hexagonal lanthanum(III) oxide, O-vacancy-assisted migration of O-site N, path: the lowest for long-range travel within one plane, charge -1 | DFT (r2SCAN) (remark: a rival form or path lies close; not checked against measurements) | lowest eigenvalue of the saddle-point elastic dipole tensor relative to the orientation-averaged ground state (positive for lattice expansion): 0.4 eV | middle eigenvalue of ΔP = P_saddle − ⟨P_ground state⟩, with ⟨ ⟩ the average over orientations (positive for lattice expansion): 1.7 eV | maximum eigenvalue of the elastic dipole difference P_saddle − ⟨P_gs⟩, with ⟨ ⟩ the average over orientations (positive = expansive): 3.8 eV
cubic Ir3 V1 in Pm-3m, after r2SCAN structural relaxation | PBEsol + Boltzmann transport with a constant mean free path (remark: the same calculation in r2SCAN missed its lab check) | apparent carrier conc. n_Hall at 295 K (from magnitude of avg. R_H): 11.9 ×10²² cm⁻³ | ratio of Hall mobility to mean free path (in nm) at 295 K: 0.508 cm2/V·s